Compound & Symmetry & Case & Method & Remark & Result \\
\hline
Nb$_4$CuSi & P4/mcc & silver on the copper site, 1 in 8 & r2SCAN meta-GGA & - & D(E) averaged from about 0.4 eV below to about 0.4 eV above E$_F$ 0.827 states/eV per atom \\
Rb$_2$MgClBr$_3$ & Immm & - & GGA-PBEsol & without LO-TO splitting & ω$_{max}$(Γ) 266 cm⁻¹ \\
CaY2As2 & P4/mbm & (100) surface, 3.9 Å film & r²SCAN+D3(BJ) & - & γ$_{surf}$ 1.62 J/m2 \\
TlInCuCl$_2$Br$_2$ & Cmcm & - & PET-OMAD-S (machine-learned potential) & - & Debye temperature from elastic constants 152.0 K \\
(1 0 0)-oriented CeNiSb$_2$ surface & P4/nmm & 13.0 Å film & r2SCAN meta-GGA & - & workfunction 3.97 eV \\
Na$_5$InS$_4$ & P2$_1$/m & neutral sodium-site vacancy (site 3 of 4), 40-atom cell, from the pure elements & DFT-LDA & doubtful: it includes the strain energy of another functional's geometry & energy of formation 3.04 eV \\
Ba3InSe4Cl & I4/mcm & Hg substituting for In, 1 in 4 & r2SCAN meta-GGA & - & lattice constant a 8.593 Å; c 15.25 Å; average distance from the impurity site to the 4 nearest atoms 2.607 Å; volume change per atom -0.041 % \\
Mn$_2$InTaO$_6$ & R3 & thallium on the indium site, 1 in 4 & PBEsol+DMFT & - & largest screened d-shell local moment in the paramagnetic phase 4.838 Bohr magnetons; largest instantaneous d-shell magnetic moment 4.854 Bohr magnetons \\
(1 1 0)-oriented La$_2$AsSe surface & P4/mmm & 6.1 Å film & HSE06 hybrid DFT & - & calculated band gap 0.00 eV \\
(1 1 0)-oriented HfPd$_5$In$_4$ surface & P4/mmm & 9.4 Å film & HISS & - & calculated band gap 0.00 eV \\
MgZrO3 & R-3 & (11-20) surface, 8.0 Å film & r2SCAN meta-GGA & - & ionisation energy 6.56 eV \\
Cu$_2$Ga$_2$SeTe$_3$ & C2 & neutral selenium-site vacancy, 32-atom cell & GGA-PBEsol & - & calculated ε(lowest unoccupied) − ε(highest occupied) 0.179 eV \\
Be$_{12}$Mo & I4/mmm & neutral antisite molybdenum on the beryllium sublattice (12-fold site), 52-atom cell & r2SCAN meta-GGA & - & mean outward NN displacement Δr around the defect 0.092 Å; max. displacement of host atoms 0.249 Å \\
Ca$_2$MgRh$_3$ & P6$_3$/mmc & - & GGA-PBEsol & - & V/N 18.1 Å³/atom \\
ScIrRh6 & Fm-3m & neutral Ir-on-Rh antisite, 32-atom cell, from the pure elements & HSE06 hybrid DFT & doubtful: it includes the strain energy of another functional's geometry & energy of formation 0.00 eV \\
(10$\bar{1}$0)-oriented YAu$_4$Zn$_3$ surface & R$\bar{3}$m & 6.4 Å film & DFT-LDA & - & D(E) averaged from about 0.2 eV below to about 0.2 eV above E$_F$ 0.407 states/eV per atom \\
Zr$_4$Co$_7$Ge$_6$ & Im$\bar{3}$m & iron on the germanium site, 1 in 12 & PET-OMat-S (machine-learned potential) & - & energy of substitution 1.94 eV \\
(0 1 0)-oriented Ca$_4$AgCuN$_2$ surface & Amm2 & 7.0 Å film & HISS & doubtful: it includes the strain energy of another functional's geometry & γ$_{surf}$ 1.16 J/m2 \\
Ba$_2$Y$_2$Te$_3$SeH$_2$ & Fmmm & - & HSE06 hybrid DFT & - & ΔE$_{mix}$ vs. P4/mmm BaYSe$_2$H and P4/mmm BaYTe$_2$H 10.73 meV per atom \\
Ti$_2$MnPt$_2$CuAl$_2$ & P$\bar{4}$m2 & neutral copper-site vacancy, 32-atom cell, from the pure elements & PET-MAD-S 1.6 (machine-learned potential) & - & energy of formation -0.06 eV \\
Ca$_4$Cu$_3$NiSi$_8$ & C2/m & - & HSE06 hybrid DFT & - & calculated band gap 0.00 eV \\
CBiO3 & R-3m & sheet, 1 layer & TASK & - & calculated band gap 3.63 eV \\
(1 0 0)-oriented ZrAl$_2$Si surface & I4/mmm & 3.8 Å film & r2SCAN meta-GGA & - & workfunction 4.43 eV \\
(11$\bar{2}$0)-oriented SrCu$_2$Se$_2$ surface & P$\bar{3}$m1 & 4.1 Å film & HISS & doubtful: it includes the strain energy of another functional's geometry & γ$_{surf}$ 0.39 J/m2 \\